Computed values

According to r2SCAN0, Ba<sub>4</sub>SnGe<sub>3</sub>O<sub>12</sub> (space group P1) ((001) plane strained biaxially by -2%) has a calculated band gap of 5.74 eV.
According to AM05, epsilon-Ag3Sn (space group Pmmn) (+3% shear strain between [010] and [001]) has a calculated band gap of 0.00 eV. Measurements on unstrained Ag3Sn (Pmmn) find a band gap of 0 eV (a metal, no gap).
According to DFT-PBEsol, NbSn2PtTe7Se (space group Pm) (-2.25% uniaxial strain along [001]) has a volume of 27.8 Å³ per atom.
According to DFT-PBEsol, CuNi2AuIn2 (space group Cmmm) has a density of states within about 0.2 eV of the Fermi level of 0.525 states/eV per atom.
According to r2SCANh+SOC, GeH<sub>2</sub>I<sub>2</sub> (space group C2/m) has a calculated band gap of 2.75 eV.
According to PET-MAD-S 1.6 (machine-learned potential), Ti3Ir2PdGaAl2 (space group Amm2) has a formation energy of -0.87 eV per atom.
According to SevenNet-l3i5 (machine-learned potential), CuFeCl3I (space group P1) (remark: not the ground state) has a bulk modulus of 7 GPa.
According to MACE-MPA-0 (machine-learned potential), CdSr2RhO5 (space group Immm) has a volume of 14.8 Å³ per atom.
According to DFT-r2SCAN, Hf<sub>6</sub>Ga<sub>2</sub>Ge (space group P4/mmm) has a reflectance at 589 nm of 56.73 %, a refractive index at 589 nm of 3.976, a refractive index at 193 nm of 1.441 and an extinction coefficient at 193 nm of 2.261.
According to DFT-PBEsol, Ba<sub>2</sub>CaTaO<sub>6</sub> (space group C2/m) has a calculated band gap of 0.00 eV.
At the DFT-PBEsol level, BeAg2SnSe4 (space group I-42m) shows a calculated band gap of 0.00 eV.
At the DFT-r2SCAN level, Sc<sub>2</sub>CoIn<sub>8</sub> (space group P4/mmm) shows a bulk modulus of 73 GPa.